{"formula": "4H-SiC", "sg": "P63mc", "case": "titanium–carbon defect pair (Ti_Si–C_i), 4H polytype, charge -1, spin 1/2, on the quasi-cubic site of Si, about Cs symmetry, nucleus: Si with 4 C at 1.80 to 1.90 Å, 2.62 Å from the atom with the most spin, mean of 2 alike", "xc": "HSE06 hybrid DFT", "remark": "the isotropic part lacks core polarization", "isotropic ²⁹Si hyperfine coupling a [MHz]": -141, "axial ²⁹Si hyperfine coupling b (A∥ = a + 2b) [MHz]": -9.24}
{"formula": "a-InGaZnO4 (low density, 5.24 g/cc)", "case": "Zn atom (bonded to 4 O; 3.34 Å from the defect) at an O vacancy (charge +2; the missing O was bonded to 1 In, 1 Ga and 1 Zn; nearest metals Ga at 2.4 Å, In at 2.5 Å, Zn at 2.6 Å, Ga at 2.8 Å and Zn at 3.3 Å)", "xc": "LAK on r2SCAN geometries", "remark": "such values missed their lab check; a learned potential made the glass", "quadrupole coupling C_Q of ⁶⁷Zn [MHz]": -7.4}